DFT results

The (11-20) face of ZnCs4As2 (R-3m) (12.3 Å slab) was studied in GGA-PBEsol, where its ionization energy equals 2.33 eV.
Within HSE06, the (1 0 0) face of Zn2Cd3Te5 (I-4m2) (4.5 Å slab) is found to have a surface energy of 0.20 J/m2.
Within PET-MAD-S 1.6 (machine-learned potential), ZnNbTi2 (I4/mmm) (remark: without LO-TO splitting) is found to have a highest zone-center phonon frequency of 271 cm-1.
The (0001) surface of MgPd4Sn2 (R-3m) (7.2 Å film) was studied in HISS (remark: doubtful), where its work function equals 4.43 eV.
Within r²SCANh, a neutral In vacancy (site 4 of 5) in In5GaAs3Sb3 (P3m1) (36-atom cell) (remark: doubtful) is found to have a net spin moment of the cell of 1 μB.
Within r²SCAN+SOC, Zn substituting for Pt in Y2Pt (Pnma) (1 in 8) (remark: doubtful: it includes the strain energy of another functional's geometry) is found to have a substitution energy of 2.30 eV.
A sheet of CuI (P-3m1) (3 layers) was studied in HSE06+D3, where its mean electron effective mass equals 0.28 m_e.
Neutral antisite Co on the Al sublattice (next to 8 Al and 4 Co) in Al5Co2 (P6_3/mmc) (supercell size: 28 atoms, chemical potential limit: Co-rich) was studied in GGA-PBEsol, where its formation energy equals 0.27 eV.
Within HSE06+D3, a two-dimensional (2D) nanosheet of BSe (Fmm2) (1L) is found to have a mean distance to the nearest neighbour of 1.894 Å, a height between the outermost atoms of 3.565 Å and a lattice constant a of 3.219 Å.
SnCuCa (P4/nmm) was studied in SOGGA, where its calculated band gap equals 0.00 eV.
Within HSE06, the neutral H interstitial in Ni6ScP4 (P-6m2) (calculated in a cell of 33 atoms) is found to have a density of states within about 0.4 eV of the Fermi level of 0.297 states/eV per atom.
The (0 0 1) face of W6Ta5Hf (Immm) (20.5 Å slab) was studied in GAM, where its calculated band gap equals 0.00 eV.
Within SevenNet-l3i5 (machine-learned potential), AgK2Cs3Sb2 (R-3m) is found to have a volume of 43.6 Å³/atom.
Within r²SCAN+SOC, Sn3Te (P4/mmm) (remark: doubtful) is found to have a mean Fermi velocity of 8.114 10⁵ m/s.
β-Ta2N was studied in r²SCAN, where its volume equals 13.3 Å³/atom.
HgBa2O2Br2 (C2/m) was studied in GGA-PBEsol, where its mean electron effective mass equals 0.50 m_e.
Within HSE06+D3, In8SeS7 (R3m) is found to have a volume of 27.5 Å³/atom.
A neutral As-site vacancy in RhLaAsO (P4/nmm) (pure-element reservoirs, 32-atom supercell) was studied in HSE06 (remark: doubtful: it includes the strain energy of another functional's geometry), where its formation energy equals 1.71 eV.
Within rVV10, the (1 1 0) face of B2 RuV (10.5 Å slab) (remark: doubtful: it includes the strain energy of another functional's geometry) is found to have a surface energy of 2.47 J/m2.
A (10-10) film of MgSc3In2 (about 9 Å thick ({211} on the underlying cubic axes)) was studied in GGA-PBEsol, where its work function equals 3.69 eV.
Within r²SCAN, a Fe atom occupying a Ge lattice site in Sr3Ga3Ge2TaO14 (P321) (1-in-4 replacement) is found to have a substitution energy of 2.29 eV.
Within SevenNet-l3i5 (machine-learned potential), SbP5 (P2_1/m) is found to have a formation energy of 0.03 eV/atom.
The (1 1 0) face of RuMoWV (F-43m) (4.3 Å slab) was studied in HSE06 (remark: doubtful: it includes the strain energy of another functional's geometry), where its surface energy equals 2.87 J/m2.
CsBr2 (I4/mmm) was studied in HSE06, where its formation energy equals -1.38 eV/atom.